{"formula": "Si", "case": "Sn_Si–H_i center, net spin 0 μB at charge +1 and 1 μB at charge 0, in a metastable form at charge 0", "xc": "HSE", "remark": "one charge is never the lowest (negative U); such energies were too low in their lab check", "E_abs for electron photoemission to the conduction band from q = 0 (vertical) [eV]": 0.17, "vertical PL energy, valence band hole captured by the defect at q = 0 [eV]": 0.97, "vertical absorption energy for exciting a valence band electron to the defect at charge +1 [eV]": 1.11}
{"formula": "Ir_2 supported on hydroxylated α-Al2O3 (0001) with 15.3 bridging OH/nm²", "case": "lowest form found, unreacted with the surface", "xc": "HSE06+D3(BJ)//r²SCAN+rVV10", "remark": "the same calculation in r2SCAN+rVV10 missed its lab check", "per-atom dissociation energy of the supported cluster into isolated adatoms [eV]": 1.39, "ΔE for detaching one adatom to infinite separation on the surface [eV]": 2.78, "average binding energy per atom of the supported cluster, free-atom reference (positive = bound) [eV]": 2.75}
{"formula": "YRh5", "sg": "P6/mmm", "case": "r2SCAN structure", "xc": "HSE", "resistivity–mean free path product for transport along a, constant-λ approximation [×10⁻¹⁶ Ω m²]": 9.13, "ρ₀λ product along c (constant mean free path approximation) [×10⁻¹⁶ Ω m²]": 5.11, "ρλ product (constant mean free path, from the direction-averaged conductivity) [×10⁻¹⁶ Ω m²]": 7.23}
{"formula": "ZrI2⁻ formation by electron attachment to gas-phase ZrOI2 with loss of a neutral oxygen atom", "xc": "CCSD(T)//ωB97X-D3(BJ)", "remark": "not checked against measurements; a ground state's spin is unsure", "thermodynamic threshold (T = 0 K) [eV]": 6.03}
{"formula": "Ru(0001), with a quarter layer of O in hcp hollows (2×2)", "case": "surface O atom (bonded to 3 Ru, and to Ti of the adsorbate; 0.1 Å above the adsorbate-free surface's top heavy atom) beside intact adsorbed Ti(NMe2)4, coverage 0.99 per nm²", "xc": "r²SCAN on r²SCAN+rVV10 geometries", "O Bader charge (ground state) [e]": -1.04, "Bader charge of O with the core hole (hole charge included) [e]": -0.73}
{"formula": "2×1-reconstructed Si(001), otherwise H-terminated", "case": "reaction SiH3Cl(g) → SiH3* + Cl* (dissociative adsorption) at neighbouring atoms of two dimers in one row (bare Ge and bare Ge), 2.36 nm² cell", "xc": "rev-vdW-DF2//r²SCAN+rVV10", "remark": "not checked against measurements", "adsorption energy before reaction, E(adsorbed) − E(separated) [eV]": -0.53, "ΔE_rxn from the separated reactants to the product [eV]": -1.84}
{"formula": "SiI adspecies on the Si termination of C54 TiSi2(111)", "xc": "rev-vdW-DF2", "shortest bond from adsorbate Si to surface Si [angstrom]": 2.37, "closest Si(ads)–Ti(surf) contact [angstrom]": 2.57, "Si-I bond length of the adsorbed species [angstrom]": 2.48}
{"formula": "Ni(CH2CHCH2)Cp + SiH2Cl2 → NiHCp + SiHCl2CH2CHCH2 (ligand exchange, gas phase)", "xc": "ωB97X-D3(BJ)", "change in entropy from reactants to products at 298 K and 1 bar [J/(mol K)]": 49.1, "zero-point vibrational energy contribution to the heat of reaction [kJ/mol]": -8.1}
{"formula": "RuCp2 adsorbed on bare anatase TiO2(101)", "case": "coverage 0.86 per nm², intact", "xc": "ωB97M-V//r²SCAN+rVV10", "remark": "not checked against measurements", "E_ads (negative for stable adsorption) [eV]": -0.70}
{"formula": "wurtzite GaN with Zr on 18.8% of the cation sites and compensating vacancies on 6.25% of the cation sites", "case": "stress-free, one quasi-random Ga36Zr9N48 cell, single domain", "xc": "GGA-PBEsol", "remark": "not checked against measurements", "stiffness matrix element C11 [GPa]": 253, "stiffness matrix element C12 [GPa]": 117, "stiffness matrix element C13 [GPa]": 94, "stiffness matrix element C33 [GPa]": 273, "stiffness matrix element C44 [GPa]": 67}
{"formula": "180° domain wall on (010) in ferroelectric orthorhombic Pca2_1 Hf0.5Zr0.5O2 with Yb substituted for Hf at the wall", "case": "with the tetragonal pattern reversed and the polar layers in register, which is locally Pbca, cations ordered in planes that alternate along c, charge -1, defect at (0, 0, 0) of the non-polar parent's cell, one defect per 53 Å² of wall", "xc": "r²SCAN+rVV10", "remark": "not checked against measurements; uncorrected for its images' field, which can attract the wall", "defect–wall interaction energy, with attraction counted as positive [eV]": 0.037, "defect energy offset between the two domains, magnitude [eV]": 0.000}
{"formula": "baddeleyite-type HfO2", "case": "point defect Fe_Hf, charge +2, spin 3, about C1 symmetry, nucleus: O with 1 Fe at 1.95 Å and 3 Hf at 2.24 to 2.64 Å, 1.95 Å from the atom with the most spin", "xc": "r²SCAN on HSE06 geometries", "remark": "a lower, rearranged state exists; in a test radical the isotropic part was over 25% off the all-electron value", "¹⁷O Fermi contact term [MHz]": -7.90, "A_dip(¹⁷O) (A∥ = A_iso + 2A_dip) [MHz]": -3.29}
{"formula": "NH2CH2CH2N adsorbed on the Al/Ni termination of NiAl(110)", "xc": "rev-vdW-DF2", "closest N(ads)–Al(surf) contact [angstrom]": 1.96, "closest N(ads)–Ni(surf) contact [angstrom]": 2.01, "maximum N–C bond distance in the adsorbate [angstrom]": 1.49, "C-C bond length of the adsorbed species [angstrom]": 1.52}
{"formula": "amorphous SiO2 with 4.1 OH per nm²", "case": "etch step (*O)3SiF + SF4(g) → (*O)2SiF2 + *OSF3 (SF4 breaking the Si-O back bond), at the Si that starts bonded to F at 1.58, O at 1.60, O at 1.61 and O at 1.63 Å, whose 1.60 Å bond breaks, 1.45 nm² cell", "xc": "HSE06-D3(BJ)//r²SCAN+rVV10", "remark": "one patch of a glass that a learned potential made; one site of one small amorphous model; the reference surface relaxed to a lower form; the surface is metastable, as it has a lower form", "computed band gap of the thin slab before the reaction step, including surface states [eV]": 7.35, "highest occupied level of the slab relative to the vacuum level before reaction [eV]": -9.27, "energy of the lowest unoccupied state of the initial slab, referenced to vacuum [eV]": -1.92, "computed HOMO–LUMO gap of the thin slab with the reaction products adsorbed, including surface states [eV]": 6.67}
{"formula": "gas-phase ion-pair formation e⁻ + AlBr3(NHMe2) → AlBr3⁻ + HNMe2⁺ + e⁻", "xc": "ωB97M-V//ωB97X-D3(BJ)", "remark": "not checked against measurements", "thermodynamic threshold (T = 0 K) [eV]": 8.58}
{"formula": "gas-phase reaction SiI3N(CH3)2 → SiI3NCH3 + CH3", "xc": "r²SCAN+rVV10//PBE0-D3(BJ)", "remark": "not checked against measurements; a structure keeps a stray imaginary mode", "ΔHr(T = 298 K) [kJ/mol]": 318.5}
{"formula": "NH3 adsorbed on the clean Cu(100) surface", "case": "coverage 0.99 per nm², intact", "xc": "r²SCAN+rVV10 in VASP", "remark": "this method missed its lab check", "E_ads (negative for stable adsorption) [eV]": -0.89}
{"formula": "the gas-phase dissociation CuCp(NCMe)⁻ (rearranged) → Cu(NCMe)⁻ (as loosely held pieces) + Cp", "case": "NCMe: acetonitrile", "xc": "ωB97M-V//ωB97X-D3(BJ)", "remark": "not checked against measurements", "fragmentation energy at 0 K [eV]": 2.25}
{"formula": "metal–ligand bond scission on Rh(211) (Rh(cyclo[CCHCHCHCH])(cod)* → Rh(cod)* + cyclo[CCHCHCHCH]*)", "case": "cod: 1,5-cyclooctadiene", "xc": "RPBE//rev-vdW-DF2", "remark": "this method puts whole depositions too far uphill", "reaction energy E_rxn, non-interacting separate adsorbates [eV]": -0.35}
{"formula": "Σ35 (513)[11-2] symmetric tilt grain boundary in rock-salt ZrN", "xc": "r²SCAN", "remark": "not checked against measurements", "γGB [J/m2]": 2.238, "V_exc per unit area [angstrom]": 0.52}
{"formula": "Mo", "sg": "Im-3m", "case": "(001) top surface, current along [100], single crystal with fully diffuse surfaces", "xc": "r²SCAN + a Boltzmann size-effect model", "ρ_film (5 nm, 295 K) [μΩ cm]": 12.2, "ρ_film (10 nm, 295 K) [μΩ cm]": 8.94, "ρ_film (20 nm, 295 K) [μΩ cm]": 7.09}
{"formula": "Nb-doped 2H-MoSe2 (P63/mmc) with 4.17% of Mo sites substituted (6.7×10²⁰ cm⁻³)", "case": "bulk layered crystal, periodic array of neutral dopants, at the undoped r2SCAN+rVV10 lattice, no spin-orbit coupling", "xc": "HSE06 on r²SCAN+rVV10 geometries", "remark": "not checked against measurements", "band velocity at the Fermi surface normalized to the undoped band's (corrected for the dopant array's band folding)": 0.99, "band-unfolding weight on the Fermi surface [%]": 83, "niobium admixture in the band at the Fermi energy [%]": 5.6, "contribution of the replaced host atom to the band at the Fermi surface before doping [%]": 3.2}
{"formula": "gas-phase dissociation Ir(hfac)(CO)2⁻ → Ir(CO)2 + hfac⁻", "case": "hfac: hexafluoroacetylacetonato", "xc": "ωB97M-V//ωB97X-D3(BJ)", "remark": "not checked against measurements", "fragmentation energy at 0 K [eV]": 2.57}
{"formula": "CH3NH2* → CH2NH2* + H* on Ni/Si-terminated NiSi(111)", "xc": "r²SCAN+rVV10//rev-vdW-DF2", "remark": "not checked against measurements", "reaction energy E_rxn, non-interacting separate adsorbates [eV]": -0.30}
{"formula": "Pca2₁ ZrO2 with Ce on 6.25% of cation sites, the dopants filling neighbouring cation planes one after another along b", "case": "stress-free, Zr30Ce2O64 cell", "xc": "HSE", "remark": "not checked against measurements", "mean electronic dielectric constant": 4.75}
{"formula": "amorphous oxide with a metal composition of In:Ga:Zn = 2:1:1", "case": "H atom (of a hydroxyl; nearest O at 0.980 and 1.88 Å; its O has Ga at 2.06 Å (which has 5 O), In at 2.12 Å (5 O), Zn at 2.21 Å (4 O)) at interstitial H (charge -1; as a hydroxyl; nearest metals In at 2.5 Å, Zn at 2.6 Å, Ga at 2.6 Å, In at 2.6 Å and In at 3.0 Å)", "xc": "LAK on r²SCAN geometries", "remark": "such values missed their lab check, which had only other elements; a learned potential made the glass; it may ionize in a larger cell; metals trap two of the electrons, and in HSE06 such forms are almost never as stable as charge +1; includes a lasting rearrangement of the glass", "²H C_Q [MHz]": 0.249, "asymmetry parameter of the nuclear quadrupole interaction": 0.01}
{"formula": "tetragonal (P42/nmc) Hf0.5Zr0.5O2 with Ca on 3.12% of the cation sites and compensating vacancies on 1.56% of the O sites", "case": "clamped to the polar phase's (111) plane at -2% biaxial strain, in its own lowest orientation, one quasi-random Zr16Hf15CaO63 cell", "xc": "GGA-PBEsol", "remark": "the same calculation in r2SCAN+rVV10 missed its lab check; the tetragonal cell is distorted, and is tetragonal only on average", "energy relative to the polar orthorhombic Pca2_1 film [meV per formula unit]": 10.6}
{"formula": "monoclinic ZrO2", "case": "V_O–V_Zr center, charge -2, on the O site with 3 Zr at 2.05 to 2.16 Å, atom: O with 2 Zr at 1.94 to 2.02 Å, 2.1 Å from the defect", "xc": "HSE06 ΔSCF on r²SCAN geometries", "remark": "such values missed their lab check", "O 1s core-level shift relative to the same site in the perfect crystal [eV]": -1.28, "O 1s core-level binding energy shift relative to the average over O sites in the perfect crystal [eV]": -1.53}
{"formula": "an N vacancy near the interface of Si3N4 on Si(111)", "case": "5.1 Å into the amorphous Si3N4 from interface 2, at a site bonded to 3 Si", "xc": "HSE", "remark": "one site in one model; not converged with the cell's size; this method missed its lab check", "effective correlation energy U_eff at charge state 0 [eV]": -1.28}
{"formula": "one chromium atom on free-standing monolayer 1H-MoS2 with a vacancy of one molybdenum and three of its sulfur neighbours (cut from the upper face)", "case": "where it lands from above, in a periodic sheet of 77 atoms", "xc": "HSE06+rVV10 on r²SCAN+rVV10 geometries", "HOMO energy relative to the vacuum level on the atom's side [eV]": -6.25, "LUMO energy relative to the vacuum level on the atom's side [eV]": -5.27}
{"formula": "gas-phase reaction Al(OMe)3 → AlH(OMe)2 + HCHO", "xc": "transition-state theory on r²SCAN-D4//PBE0-D3(BJ)", "remark": "not checked against measurements; the saddle lies below the separated products", "log10 of the high-pressure-limit unimolecular rate constant k∞ in s⁻¹ at 200 °C": -7.4, "log10 of the high-pressure-limit unimolecular rate constant k∞ in s⁻¹ at 300 °C": -3.7, "log10 of the high-pressure-limit unimolecular rate constant k∞ in s⁻¹ at 400 °C": -1.1}
{"formula": "beta-Si3N4", "case": "C_Si–V_N center, charge 0, spin 1/2, on the N site with 3 Si at a mean 1.73 Å, about Cs symmetry, nucleus: Si with 3 N at 1.76 to 1.79 Å, 3.34 Å from the atom with the most spin", "xc": "r²SCAN on HSE06 geometries", "remark": "the isotropic part lacks core polarization", "²⁹Si Fermi contact term [MHz]": -21.4, "silicon-29 dipolar hyperfine coupling constant (A∥ − A_iso)/2 [MHz]": -1.65}